DFT results

crystal	system	method	remark	segregation energy from a substitutional site in bulk RuAl (negative if bound) (mean per antisite atom) [eV]
Ru substituting for Al at the asymmetric 52.2° grain boundary (3 -4 0)/(2 -11 10) (Σ75) in CsCl-type RuAl	lowest arrangement found, 3.0 antisite atoms per nm²	RPBE	not checked against measurements	-0.60